Relaxed structures from a DFT study of interstitial Li in GaN (P63mc)

They can include metastable forms, forms that only their symmetry keeps from distorting, and reference structures, such as a clean host or a free molecule. Many lattices were held, and may come from another functional. Learned potentials proposed many of the starting structures, and made any amorphous part.

A supercell with the defect (36 Ga, 1 Li and 36 N atoms, charge +1), relaxed in r2SCAN:
73
Lattice="-7.9599 2.7574 5.1846 7.9599 -2.7574 5.1846 4.7759 8.2721 5.1846" pbc="T T T"
N 0.006 1.853 1.944
Ga -1.583 0.94 2.584
Ga 1.595 0.923 2.585
N 6.371 -1.827 4.537
N -1.604 0.909 4.534
N 1.59 0.912 4.535
N 4.755 0.907 4.55
N -3.178 3.679 4.555
N 0.003 3.67 4.561
N 3.193 3.673 4.557
Ga 4.768 -0.931 5.189
Ga -3.178 1.846 5.188
Ga -0.004 1.814 5.159
Ga 3.168 1.831 5.189
Ga 6.302 1.801 5.242
Ga -1.589 4.594 5.189
Ga 1.597 4.594 5.187
Ga 4.787 4.593 5.182
Ga 3.204 7.361 5.159
N 4.773 -0.922 7.14
N -3.182 1.844 7.139
N 0 1.781 7.112
N 3.179 1.836 7.14
N -4.77 4.599 7.14
N 4.778 4.595 7.134
N 3.232 7.38 7.11
N 6.378 7.358 7.133
N 6.359 1.836 7.165
N -1.577 4.603 7.157
N 1.579 4.602 7.153
N 7.957 4.603 7.163
N 0.001 7.333 7.155
Ga 0.002 3.578 7.703
Ga -1.675 6.483 7.706
Ga 1.678 6.481 7.704
Ga -1.607 0.907 7.771
Ga 1.603 0.899 7.777
Ga 4.763 0.913 7.793
Ga 7.955 0.918 7.794
Ga -3.183 3.678 7.783
Ga 3.184 3.674 7.773
Ga 6.363 3.679 7.792
Ga 9.549 3.678 7.791
Ga -4.788 6.427 7.795
Ga 4.8 6.436 7.77
Ga 7.963 6.45 7.791
Ga 0.001 9.187 7.779
Li -0.004 5.513 8.974
N 1.589 0.933 9.727
N -0.002 3.712 9.709
N 3.197 3.664 9.725
N 6.37 3.677 9.743
N 9.56 3.678 9.742
N -1.564 6.418 9.712
N 1.559 6.415 9.709
N 4.765 6.437 9.72
N 7.955 6.429 9.738
N -3.172 9.186 9.719
N 0 9.216 9.731
Ga 4.773 4.603 10.347
Ga 3.19 1.83 10.374
Ga -0.001 1.852 10.361
Ga 1.65 4.558 10.423
Ga 7.963 4.594 10.37
Ga 3.17 7.346 10.358
Ga 6.362 7.35 10.366
Ga -0.002 7.427 10.425
Ga -1.596 10.126 10.368
N 1.586 4.594 12.347
N 4.728 4.619 12.3
N 3.167 7.348 12.311
N 6.37 7.339 12.318
Ga 4.766 6.452 12.954

A supercell with the defect (36 Ga, 1 Li and 36 N atoms, charge +1), relaxed in HSE06:
73
Lattice="-7.9599 2.7574 5.1846 7.9599 -2.7574 5.1846 4.7759 8.2721 5.1846" pbc="T T T"
N 0.005 1.852 1.945
Ga -1.584 0.939 2.584
Ga 1.595 0.922 2.585
N 6.371 -1.827 4.537
N -1.603 0.91 4.535
N 1.59 0.912 4.536
N 4.756 0.908 4.551
N -3.179 3.678 4.555
N 0.002 3.67 4.56
N 3.193 3.673 4.557
Ga 4.768 -0.931 5.188
Ga -3.178 1.846 5.188
Ga -0.004 1.815 5.159
Ga 3.168 1.831 5.189
Ga 6.302 1.802 5.241
Ga -1.59 4.594 5.186
Ga 1.596 4.594 5.184
Ga 4.785 4.593 5.181
Ga 3.203 7.362 5.158
N 4.773 -0.922 7.14
N -3.182 1.843 7.14
N 0 1.785 7.114
N 3.179 1.836 7.141
N -4.77 4.599 7.141
N 4.778 4.594 7.134
N 3.229 7.378 7.112
N 6.378 7.358 7.134
N 6.359 1.836 7.164
N -1.577 4.603 7.157
N 1.58 4.602 7.153
N 7.957 4.603 7.163
N 0.001 7.334 7.155
Ga 0.002 3.58 7.702
Ga -1.673 6.481 7.705
Ga 1.677 6.48 7.702
Ga -1.607 0.907 7.771
Ga 1.602 0.899 7.776
Ga 4.763 0.913 7.791
Ga 7.955 0.918 7.792
Ga -3.183 3.677 7.783
Ga 3.184 3.673 7.773
Ga 6.364 3.679 7.79
Ga 9.55 3.678 7.79
Ga -4.787 6.426 7.794
Ga 4.8 6.436 7.769
Ga 7.963 6.449 7.791
Ga 0.001 9.187 7.779
Li -0.002 5.515 8.977
N 1.589 0.933 9.728
N -0.002 3.714 9.71
N 3.196 3.665 9.726
N 6.37 3.677 9.743
N 9.56 3.678 9.742
N -1.563 6.418 9.713
N 1.56 6.416 9.709
N 4.765 6.436 9.72
N 7.955 6.429 9.739
N -3.172 9.186 9.72
N 0 9.215 9.733
Ga 4.773 4.603 10.347
Ga 3.19 1.83 10.374
Ga -0.001 1.852 10.361
Ga 1.651 4.559 10.423
Ga 7.963 4.594 10.369
Ga 3.171 7.347 10.358
Ga 6.362 7.35 10.366
Ga -0.002 7.427 10.425
Ga -1.596 10.126 10.368
N 1.587 4.594 12.346
N 4.731 4.617 12.302
N 3.168 7.348 12.312
N 6.369 7.339 12.32
Ga 4.767 6.45 12.953

A supercell with the defect (36 Ga, 1 Li and 36 N atoms, charge +1), relaxed in PBEsol:
73
Lattice="-7.9599 2.7574 5.1846 7.9599 -2.7574 5.1846 4.7759 8.2721 5.1846" pbc="T T T"
N 0.005 1.852 1.945
Ga -1.583 0.94 2.585
Ga 1.596 0.922 2.586
N 6.371 -1.827 4.537
N -1.603 0.91 4.534
N 1.59 0.912 4.535
N 4.755 0.907 4.55
N -3.179 3.678 4.554
N 0.002 3.67 4.559
N 3.193 3.673 4.556
Ga 4.768 -0.931 5.189
Ga -3.178 1.846 5.189
Ga -0.004 1.814 5.159
Ga 3.168 1.831 5.19
Ga 6.302 1.801 5.241
Ga -1.59 4.594 5.188
Ga 1.596 4.593 5.186
Ga 4.785 4.593 5.183
Ga 3.203 7.361 5.158
N 4.773 -0.922 7.14
N -3.182 1.843 7.139
N 0 1.781 7.112
N 3.179 1.836 7.14
N -4.77 4.599 7.141
N 4.778 4.595 7.134
N 3.232 7.38 7.11
N 6.378 7.358 7.133
N 6.359 1.836 7.164
N -1.578 4.602 7.156
N 1.58 4.602 7.152
N 7.957 4.603 7.163
N 0.001 7.334 7.155
Ga 0.002 3.578 7.703
Ga -1.675 6.483 7.705
Ga 1.68 6.482 7.702
Ga -1.607 0.907 7.772
Ga 1.603 0.899 7.778
Ga 4.763 0.913 7.792
Ga 7.955 0.918 7.792
Ga -3.183 3.678 7.783
Ga 3.184 3.674 7.773
Ga 6.363 3.679 7.791
Ga 9.55 3.678 7.79
Ga -4.788 6.426 7.795
Ga 4.801 6.436 7.77
Ga 7.964 6.449 7.792
Ga 0.002 9.187 7.78
Li -0.002 5.517 8.974
N 1.589 0.933 9.728
N -0.002 3.71 9.71
N 3.197 3.664 9.725
N 6.37 3.677 9.742
N 9.56 3.678 9.741
N -1.566 6.419 9.713
N 1.562 6.418 9.709
N 4.766 6.437 9.72
N 7.955 6.429 9.738
N -3.172 9.186 9.72
N 0 9.217 9.731
Ga 4.773 4.603 10.347
Ga 3.19 1.829 10.375
Ga -0.001 1.851 10.362
Ga 1.651 4.558 10.423
Ga 7.963 4.593 10.37
Ga 3.171 7.347 10.359
Ga 6.362 7.35 10.367
Ga -0.002 7.428 10.425
Ga -1.597 10.126 10.369
N 1.587 4.594 12.346
N 4.727 4.619 12.3
N 3.168 7.348 12.311
N 6.37 7.339 12.319
Ga 4.767 6.451 12.955

A supercell with the defect (36 Ga, 1 Li and 36 N atoms, charge +1), relaxed in RPBE:
73
Lattice="-7.9599 2.7574 5.1846 7.9599 -2.7574 5.1846 4.7759 8.2721 5.1846" pbc="T T T"
N 0.007 1.853 1.944
Ga -1.582 0.942 2.585
Ga 1.596 0.922 2.585
N 6.371 -1.825 4.536
N -1.604 0.909 4.534
N 1.591 0.911 4.535
N 4.755 0.907 4.55
N -3.178 3.679 4.555
N 0.003 3.669 4.562
N 3.193 3.673 4.558
Ga 4.768 -0.931 5.19
Ga -3.178 1.846 5.189
Ga -0.004 1.813 5.157
Ga 3.168 1.831 5.19
Ga 6.303 1.802 5.24
Ga -1.59 4.594 5.191
Ga 1.596 4.593 5.188
Ga 4.786 4.593 5.183
Ga 3.205 7.362 5.156
N 4.773 -0.922 7.14
N -3.182 1.844 7.139
N 0.001 1.775 7.111
N 3.179 1.836 7.14
N -4.769 4.6 7.141
N 4.777 4.595 7.135
N 3.238 7.383 7.108
N 6.381 7.358 7.133
N 6.359 1.837 7.165
N -1.576 4.604 7.16
N 1.578 4.603 7.156
N 7.956 4.602 7.164
N 0.002 7.33 7.158
Ga 0.002 3.571 7.702
Ga -1.682 6.486 7.704
Ga 1.686 6.484 7.701
Ga -1.608 0.906 7.772
Ga 1.605 0.897 7.778
Ga 4.763 0.913 7.793
Ga 7.954 0.919 7.794
Ga -3.182 3.679 7.784
Ga 3.183 3.674 7.773
Ga 6.363 3.679 7.792
Ga 9.549 3.678 7.792
Ga -4.791 6.426 7.797
Ga 4.803 6.436 7.77
Ga 7.965 6.449 7.792
Ga 0.002 9.184 7.78
Li -0.001 5.518 8.953
N 1.589 0.933 9.728
N -0.002 3.711 9.708
N 3.196 3.664 9.724
N 6.37 3.677 9.744
N 9.56 3.678 9.744
N -1.566 6.419 9.712
N 1.562 6.417 9.708
N 4.765 6.438 9.72
N 7.955 6.428 9.74
N -3.171 9.185 9.719
N 0 9.217 9.731
Ga 4.772 4.603 10.345
Ga 3.19 1.829 10.375
Ga -0.001 1.853 10.362
Ga 1.649 4.558 10.423
Ga 7.963 4.593 10.373
Ga 3.17 7.346 10.359
Ga 6.362 7.349 10.367
Ga -0.002 7.427 10.425
Ga -1.596 10.126 10.368
N 1.584 4.595 12.347
N 4.722 4.622 12.298
N 3.166 7.347 12.311
N 6.371 7.337 12.319
Ga 4.766 6.453 12.954
